tetragonal Al2AsBi [P-4m2] | SevenNet-0+D3(BJ) (machine-learned potential) | bulk modulus: 58 GPa
In4GaAlP6 [Pm], -1.5% uniaxial strain along [100] | HSE06@PBE | theoretical band gap: 1.54 eV